DFT results

Task: estimate the DFT (PBEsol) result for monoclinic Sc3AlSe4Te2 in #5.
Answer: harmonic mean of the directional hole effective masses 0.240 m0, shear modulus (VRH average) 27.17 GPa, E_Hill 67.97 GPa, maximum zone-centre vibrational frequency of the computational cell 298.7 cm-1, E_mix (ref. Sc2Se2Te and Al2Se2Te, both Immm) 23.05 meV atom⁻¹ and Voigt-Reuss-Hill Poisson ratio ν_VRH 0.251

Q: What does DFT (PBEsol) give for Mg2Zn4In3GaO12 in Pm?
A: The harmonic mean of the directional hole effective masses is 0.796 m0 and the E_mix (ref. MgZn2In2O6 and MgZn2Ga2O6, both R3m) is 47.33 meV atom⁻¹.

Q: What does DFT (PBEsol) give for tetragonal RbLiCdTe2 (rubidium lithium cadmium telluride) in #119?
A: The harmonic mean of the directional hole effective masses is 0.376 m0, the shear modulus (VRH average) is 10.68 GPa, the E_Hill is 27.32 GPa, the elastic stiffness constant C11 is 46.88 GPa, the elastic stiffness constant C12 is 7.24 GPa and the elastic stiffness constant C13 is 11.25 GPa.

Task: estimate the r2SCAN+D3(BJ) result for orthorhombic BaAl2Se4 (barium aluminum selenide) in #66.
Answer: harmonic mean of the directional hole effective masses 0.733 m0

Task: estimate the DFT (PBEsol) result for BaRhO6I in P312.
Answer: harmonic mean of the directional hole effective masses 3.026 m0, shear modulus (VRH average) 39.02 GPa, E_Hill 103.5 GPa, elastic stiffness constant C11 192.2 GPa and elastic stiffness constant C12 105.0 GPa

Q: What does DFT (r2SCAN) give for cubic Mg3BePo4 in #215?
A: The harmonic mean of the directional hole effective masses is 0.283 m0, the shear modulus (VRH average) is 14.58 GPa, the E_Hill is 38.52 GPa, the E_mix (ref. BePo and MgPo, both F-43m) is 35.52 meV atom⁻¹, the Voigt-Reuss-Hill Poisson ratio ν_VRH is 0.321 and the aggregate compressional wave velocity V_P is 3.131 km/s.

Q: What does DFT-LDA give for monoclinic MgAl2Se2S2 in #5?
A: The harmonic mean of the directional hole effective masses is 1.037 m0 and the E_mix (ref. MgAl2Se4 and MgAl2S4, both I-42m) is 1.950 meV atom⁻¹.

Task: estimate the DFT (PBEsol) result for Ba2CaAg2S4 in C2/m.
Answer: harmonic mean of the directional hole effective masses 0.550 m0, shear modulus (VRH average) 28.06 GPa, E_Hill 72.21 GPa, Voigt-Reuss-Hill Poisson ratio ν_VRH 0.286 and aggregate compressional wave velocity V_P 4.261 km/s

Q: What does DFT (r2SCAN) give for HfZr2TiS6O2 in C2?
A: The harmonic mean of the directional hole effective masses is 0.806 m0.

Task: estimate the HSE06+D3(BJ) result for a free-standing 2D crystal of monoclinic CuSO4 (cupric sulfate) in #11 (2L) (remark: not the ground state; doubtful).
Answer: harmonic mean of the directional hole effective masses 2.259 m0

Task: estimate the DFT-LDA result for monoclinic Ga2Te5 (digallium pentatelluride) in #12 (remark: doubtful: the gap is so narrow that the bands may be inverted).
Answer: harmonic mean of the directional hole effective masses 0.214 m0

Task: estimate the SCAN+rVV10 result for monoclinic ordered MoS1.5Te0.5 in #10.
Answer: harmonic mean of the directional hole effective masses 1.053 m0

Task: estimate the DFT-LDA result for a free-standing 2D crystal of triclinic NbSe2IBr in #2 (4L) (remark: doubtful).
Answer: harmonic mean of the directional hole effective masses 1.986 m0

Task: estimate the PBEsol+D3(BJ) result for a free-standing 2D crystal of rhombohedral Li2TeI6 in #148 (number of layers: 1) (remark: doubtful).
Answer: harmonic mean of the directional hole effective masses 4.221 m0

Q: What does TASK give for orthorhombic CsTlK2S2 (cesium thallium potassium sulfide) in #31?
A: The harmonic mean of the directional hole effective masses is 1.544 m0 and the 50th-percentile optical transition energy is 6.997 eV.

Q: What does DFT (r2SCAN) give for tetragonal LiFeCl4 (lithium iron chloride) in #82?
A: The harmonic mean of the directional hole effective masses is 2.001 m0 and the maximum site-projected spin moment is 3.906 Bohr magnetons.